## interstitial hydrogen near the 4H-SiC(1-100)/SiO2 interface, 0.9 Å from interface 1 in a-SiO2, bonded to 1 O for q = +1 and to 1 O for q = -1
r2SCAN meta-GGA results
remark: one site in one model; the H stays a proton, with its electrons on the stack's own atoms; the same calculation in HSE06 missed its lab check
defect level (+1/-1) above EV of 4H-SiC: 1.18 eV